| Formula | Symmetry | Method | Result |
|---|---|---|---|
| ScNiIrGa | I-4m2 | r2SCAN meta-GGA | interband ε2 (3 eV) 14; interband ε2 (5 eV) 12 |
| CaAuGaAl | Amm2 | r2SCAN meta-GGA | interband ε2 (0.5 eV) 32; interband ε2 (0.75 eV) 31; interband ε2 (1 eV) 21; interband ε2 (1.25 eV) 21; interband ε2 (1.5 eV) 23; interband ε2 (2 eV) 24 |
| Y₂Pt₃Si₂ | Pbam | r2SCAN meta-GGA | interband ε2 (3 eV) 13; interband ε2 (5 eV) 11 |
| Ir2VSi | P4/mmm | r2SCAN meta-GGA | interband ε2 (3 eV) 20; interband ε2 (5 eV) 11 |
| Nb₂AuSn | P4/mmm | r2SCAN meta-GGA | interband ε2 (3 eV) 15; interband ε2 (5 eV) 13 |
| Y3Mg3Pd2Ag | P-62m | r2SCAN meta-GGA | interband ε2 (0.5 eV) 94; interband ε2 (0.75 eV) 69; interband ε2 (1 eV) 34; interband ε2 (1.25 eV) 18; interband ε2 (1.5 eV) 16; interband ε2 (2 eV) 15 |
| MgHfIn₂ | P4/mmm | r2SCAN meta-GGA | interband ε2 (0.5 eV) 24; interband ε2 (0.75 eV) 19; interband ε2 (1 eV) 16; interband ε2 (1.25 eV) 17; interband ε2 (1.5 eV) 22; interband ε2 (2 eV) 25 |
| InSbSe₂ | R3̄m | r2SCAN+rVV10 | interband ε2 (0.5 eV) 40; interband ε2 (0.75 eV) 39; interband ε2 (1 eV) 41; interband ε2 (1.25 eV) 56; interband ε2 (1.5 eV) 55; interband ε2 (2 eV) 35 |
| Ca2YCu2Al7 | R-3m | r2SCAN meta-GGA | interband ε2 (0.5 eV) 88; interband ε2 (0.75 eV) 44; interband ε2 (1 eV) 31; interband ε2 (1.25 eV) 31; interband ε2 (1.5 eV) 27; interband ε2 (2 eV) 24 |
| B33 HfNi | Cmcm | r2SCAN meta-GGA | interband ε2 (0.5 eV) 55; interband ε2 (0.75 eV) 59; interband ε2 (1 eV) 47; interband ε2 (1.25 eV) 34; interband ε2 (1.5 eV) 26; interband ε2 (2 eV) 18 |
| Ba2Au3Sb | Fmmm | r2SCAN meta-GGA | interband ε2 (0.5 eV) 13; interband ε2 (0.75 eV) 25; interband ε2 (1 eV) 16; interband ε2 (1.25 eV) 18; interband ε2 (1.5 eV) 16; interband ε2 (2 eV) 11 |
| TbNiAl | P6̄2m | r2SCAN meta-GGA | interband ε2 (3 eV) 14; interband ε2 (5 eV) 6.9 |
| LaScPd₂Sn₂ | P3̄m1 | r2SCAN meta-GGA | interband ε2 (0.5 eV) 24; interband ε2 (0.75 eV) 30; interband ε2 (1 eV) 18; interband ε2 (1.25 eV) 13; interband ε2 (1.5 eV) 16; interband ε2 (2 eV) 12 |
| Zr₅Bi₂ | C2/c | r2SCAN meta-GGA | interband ε2 (3 eV) 18; interband ε2 (5 eV) 11 |
| BaCa2Zn2Ge2 | R-3m | r2SCAN meta-GGA | interband ε2 (3 eV) 13; interband ε2 (5 eV) 5.5 |
| BaRh2B2 | I4/mmm | r2SCAN meta-GGA | interband ε2 (0.5 eV) 28; interband ε2 (0.75 eV) 14; interband ε2 (1 eV) 12; interband ε2 (1.25 eV) 11; interband ε2 (1.5 eV) 10; interband ε2 (2 eV) 10 |